- orthorhombic HfVO$_{4}$ [No. 65], ε_[100] = -0.8%, uniaxial: r2SCAN+rVV10 net spin moment 0.17 μB per atom
- cubic ferric chloride [No. 221], at 4 GPa: GGA-PBE net spin moment 0.00 μB per atom
- FePt2Pd [Pmmm]: GGA-PBE net spin moment 0.95 μB per atom
- titanium tribromide, two-dimensional (2D) nanosheet, lattice fixed to that of TiCl$_{3}$: r²SCAN net spin moment 0.25 μB per atom
- orthorhombic VNbO$_{4}$ [No. 65]: GGA-PBE net spin moment 0.31 μB per atom
- cementite (iron carbide) [No. 62]: r²SCAN net spin moment 1.75 μB per atom; vs experimental value: saturation moment per atom 1.2 μB (cementite, 291 K, average per Fe atom at 18 C)
- rhombohedral CrAl$_{3}$O$_{6}$ [No. 146], at 6 GPa: HSE net spin moment 0.30 μB per atom
- monoclinic MnZnTe$_{2}$ [No. 8], ε$_{biax}$ = +1.5% in the (010) plane: HSE net spin moment 0.00 μB per atom
- monoclinic Cs$_{4}$VO$_{4}$ [No. 15]: r²SCAN net spin moment 0.11 μB per atom
- monoclinic Cs$_{2}$Bi$_{2}$Cr$_{2}$O$_{7}$ [No. 12]: PBE+U net spin moment 0.00 μB per atom
- KFeSe2 [C2/c], +2% biaxial strain in the (001) plane: r²SCAN net spin moment 0.00 μB per atom
- triclinic Fe$_{2}$CoBO$_{5}$ [No. 2]: r²SCAN net spin moment 0.67 μB per atom
- CrPtSe4 [P-3m1]: r2SCAN+rVV10 net spin moment 0.41 μB per atom
- FeN [Fm-3m], on the lattice of VN: r²SCAN net spin moment 1.75 μB per atom
- hexagonal Fe$_{2}$Mo [No. 194]: GGA-PBE (remark: doubtful) net spin moment 0.38 μB per atom
- NiCrO4 [Cmcm], +1.6% biaxial strain in the (001) plane: PBE0 net spin moment 0.33 μB per atom
- tetragonal V$_{2}$O$_{2}$Te [No. 109], at 15 GPa: SCAN net spin moment 0.41 μB per atom
- hexagonal Ti$_{3}$Co$_{3}$GeSi$_{2}$ [No. 189]: SCAN net spin moment 0.15 μB per atom
- rhombohedral Cu$_{2}$SnGeO$_{6}$ [No. 146], lattice fixed to that of Cd$_{2}$SnGeO$_{6}$: GGA-PBE net spin moment 0.20 μB per atom
- corundum-type chromium(III) oxide, ε$_{biax}$ = +0.5% in the (0001) plane: GGA-PBEsol net spin moment 0.00 μB per atom
- orthorhombic PVO$_{4}$ [No. 63], ε_[100] = -2.4%, uniaxial: PBEsol0 (remark: not the ground state) net spin moment 0.33 μB per atom
- cubic ErGa$_{3}$ [No. 221], at 15 GPa: GGA-PBEsol net spin moment 0.61 μB per atom
- TiVS4 [P-3m1], -1.6% biaxial strain in the (0001) plane: PBE+D3(BJ) net spin moment 0.08 μB per atom
- orthorhombic MnPtNi$_{2}$ [No. 25]: GGA-PBEsol net spin moment 1.25 μB per atom
- hexagonal FeNiGe, ε$_{biax}$ = +0.8% in the (11-20) plane: LDA (VWN) net spin moment 0.73 μB per atom
- orthorhombic SmLaRh$_{2}$Ni$_{2}$ [No. 44]: PBE+U net spin moment 0.98 μB per atom
- orthorhombic Fe$_{3}$Ni$_{2}$ [No. 69], ε$_{biax}$ = -0.5% in the (001) plane: rSCAN net spin moment 1.86 μB per atom; vs experimental value: unstrained Fe0.6Ni0.4 (alloy, Fm-3m): saturation moment per atom 1.82 μB
- orthorhombic MnVO$_{4}$ [No. 65]: GGA-PBE net spin moment 0.59 μB per atom
- tetragonal V$_{2}$MnFe [No. 123]: WC net spin moment 0.14 μB per atom
- rhombohedral Ni$_{2}$H [No. 166], spins antiparallel between neighbouring (11-20) planes: GGA-PBE net spin moment 0.00 μB per atom
- ReTe2 [P-3m1]: HSE net spin moment 0.74 μB per atom
- orthorhombic sodium iron trifluoride [No. 63], FM: PW91 net spin moment 0.80 μB per atom